Mg2CuSn (P4/mmm), on the lattice of Mg2AuSn / r²SCAN+SOC / average DOS within approximately ±0.2 eV of the Fermi level: 0.323 states/eV per atom